Task: estimate the PBEsol result for MgRb2I4 (space group I4/mmm).
Answer: elastic constant C33 27.03 GPa, elastic constant C44 2.66 GPa, Poisson's ratio (Hill average) 0.329, longitudinal speed of sound in a polycrystal 2.329 km/s, transverse speed of sound in a polycrystal 1.175 km/s and elastic Debye temperature 112.4 K

Q: What does PBEsol give for Al2BaH2 (space group P-3m1)?
A: The elastic constant C33 is 46.68 GPa, the elastic constant C44 is 45.07 GPa, the Poisson's ratio (Hill average) is 0.155, the longitudinal speed of sound in a polycrystal is 5.086 km/s, the transverse speed of sound in a polycrystal is 3.251 km/s and the elastic Debye temperature is 408.8 K.

Q: What does HSE06 give for IrGaO4 (space group I41md)?
A: The elastic constant C33 is 471.1 GPa, the elastic constant C44 is 114.0 GPa, the Poisson's ratio (Hill average) is 0.312, the longitudinal speed of sound in a polycrystal is 6.737 km/s, the transverse speed of sound in a polycrystal is 3.522 km/s and the elastic Debye temperature is 541.2 K.

Task: estimate the PBEsol result for SbGeSi6 (space group R3).
Answer: elastic constant C33 135.1 GPa, elastic constant C44 43.90 GPa, Poisson's ratio (Hill average) 0.298, longitudinal speed of sound in a polycrystal 5.513 km/s, transverse speed of sound in a polycrystal 2.955 km/s and elastic Debye temperature 363.7 K

Task: estimate the rVV10 result for CdSbP (space group P3m1).
Answer: elastic constant C33 55.37 GPa, elastic constant C44 18.33 GPa, Poisson's ratio (Hill average) 0.300, longitudinal speed of sound in a polycrystal 3.257 km/s, transverse speed of sound in a polycrystal 1.741 km/s and elastic Debye temperature 198.4 K

Q: What does HSE06 give for Zn2Ni2NbTi (space group P-3m1)?
A: The elastic constant C33 is 314.5 GPa, the elastic constant C44 is 49.37 GPa, the Poisson's ratio (Hill average) is 0.309, the longitudinal speed of sound in a polycrystal is 5.618 km/s, the transverse speed of sound in a polycrystal is 2.954 km/s and the elastic Debye temperature is 413.3 K.

Q: What does PBEsol give for RhPdCaGe2 (space group I-4m2)?
A: The elastic constant C33 is 167.5 GPa, the elastic constant C44 is 50.85 GPa, the Drude plasma energy (mean over directions) is 4.145 eV, the Drude plasma energy (in the basal plane) is 3.957 eV, the Drude plasma energy (along c) is 4.498 eV and the resistivity times mean free path, ρλ (mean over directions) is 14.14 10⁻¹⁶ Ω m².

Q: What does PBEsol give for TiCrC2 (space group R3m)?
A: The elastic constant C33 is 657.0 GPa, the elastic constant C44 is 230.0 GPa, the Poisson's ratio (Hill average) is 0.222, the longitudinal speed of sound in a polycrystal is 10.16 km/s, the transverse speed of sound in a polycrystal is 6.072 km/s and the elastic Debye temperature is 960.8 K.

Task: estimate the HSE06 result for Ga3Co2Ru (space group P4/mmm).
Answer: elastic constant C33 350.3 GPa, elastic constant C44 110.5 GPa, Poisson's ratio (Hill average) 0.276, longitudinal speed of sound in a polycrystal 6.010 km/s, transverse speed of sound in a polycrystal 3.342 km/s and elastic Debye temperature 481.5 K

Q: What does PBEsol give for GaPt2CdBa (space group I-4m2) (remark: doubtful: it relaxed to a cell whose proportions differ from the given one's by over 8%)?
A: The elastic constant C33 is 133.2 GPa, the elastic constant C44 is 24.42 GPa, the Poisson's ratio (Hill average) is 0.396, the longitudinal speed of sound in a polycrystal is 3.285 km/s, the transverse speed of sound in a polycrystal is 1.362 km/s and the elastic Debye temperature is 163.9 K.

Q: What does HSE06 give for Ga2SiS (space group I-42d)?
A: The elastic constant C33 is 108.2 GPa, the elastic constant C44 is 50.35 GPa, the Poisson's ratio (Hill average) is 0.252, the longitudinal speed of sound in a polycrystal is 5.639 km/s, the transverse speed of sound in a polycrystal is 3.246 km/s and the elastic Debye temperature is 384.7 K.

Task: estimate the PBEsol result for AlCu2Nb3 (space group P4/mmm).
Answer: elastic constant C33 254.7 GPa, elastic constant C44 116.2 GPa, Drude plasma energy (mean over directions) 5.274 eV, Drude plasma energy (in the basal plane) 6.231 eV, Drude plasma energy (along c) 2.407 eV and resistivity times mean free path, ρλ (mean over directions) 9.917 10⁻¹⁶ Ω m²

Task: estimate the PBEsol result for MgY2N (space group P63/mmc).
Answer: elastic constant C33 115.0 GPa, elastic constant C44 1.52 GPa and Poisson's ratio (Hill average) 0.397

Q: What does PBEsol give for GaY2Sc3N6 (space group P3m1)?
A: The elastic constant C33 is 192.1 GPa, the elastic constant C44 is 107.7 GPa, the Poisson's ratio (Hill average) is 0.355, the longitudinal speed of sound in a polycrystal is 6.808 km/s, the transverse speed of sound in a polycrystal is 3.231 km/s and the elastic Debye temperature is 447.1 K.

Task: estimate the PBEsol result for AlZnBTe4 (space group I-4).
Answer: elastic constant C33 58.58 GPa, elastic constant C44 33.68 GPa, Poisson's ratio (Hill average) 0.281, longitudinal speed of sound in a polycrystal 3.624 km/s, transverse speed of sound in a polycrystal 1.999 km/s and elastic Debye temperature 219.7 K

Task: estimate the PBEsol result for BSi2Bi (space group I-42d).
Answer: elastic constant C33 127.4 GPa, elastic constant C44 67.10 GPa, Poisson's ratio (Hill average) 0.260, longitudinal speed of sound in a polycrystal 5.104 km/s, transverse speed of sound in a polycrystal 2.905 km/s and elastic Debye temperature 359.3 K